crystal & space group & case & functional & resistivity at 300 K of a square wire 8 nm wide in r2SCAN, with any correction for spin-orbit coupling [μΩ cm] \\
\hline
BaNa$_{2}$O & I4/mmm, no. 139 & spin-orbit: if heavy & DFT-r2SCAN & 23.2 \\